Calculations on Mg5ZnO6 (010) (space group Cmmm, no. 65) (6.3-Å-thick slab) with LAK yield an ionization energy of 4.6 eV.